formula & symmetry & theory & remark & result \\
\hline
Ho2O2Se & P-3m1 & GW (G₀W₀@r2SCAN) & 4f levels left out & calculated lowest direct bandgap 3.90 eV; Z factor at the valence band edge 0.81; Z(CBM) 0.84 \\
F$_{10}$Mg$_3$Rb$_4$ & I4/mmm & HSE & - & calculated lowest direct bandgap 9.02 eV; calculated band gap including spin-orbit coupling 8.89 eV \\